Calculations on SnSiS3 (space group R3c) with DFT-PBEsol yield a formation energy of -0.39 eV per atom.
With DFT-PBE, we obtain for scheelite-type lutetium vanadate (remark: doubtful: it includes the strain energy of another functional's geometry) a formation energy of -2.92 eV per atom.
With DFT (LDA), we obtain for an isolated sheet of CdI2-type platinum(IV) selenide (1 layer) (remark: doubtful: it includes the strain energy of another functional's geometry) a formation energy of -0.31 eV per atom.
With DFT (LDA), we obtain for Heusler MnNi$_2$Sb (space group Fm$\bar{3}$m) a formation energy of -0.03 eV per atom.
With DFT-PBEsol, we obtain for HfTi$_2$N$_3$ (space group C2/c) a formation energy of -1.94 eV per atom.
Calculations on Ti2VMoN2 (space group Imm2) with PET-OMAD-S (machine-learned potential) yield a formation energy of -1.11 eV per atom.
Experimentally, BN (hexagonal, P63/mmc) has a formation enthalpy of -59.97 kcal/mol (298 K, fluorine combustion calorimetry). Calculations on boron nitride (space group P$\bar{6}$m2) with SCAN (remark: doubtful: it includes the strain energy of another functional's geometry) yield a formation energy of -1.45 eV per atom.
Calculations on Y$_2$AlGaO$_6$ (space group R3) with DFT-PBE (remark: doubtful: it includes the strain energy of another functional's geometry) yield a formation energy of -2.94 eV per atom.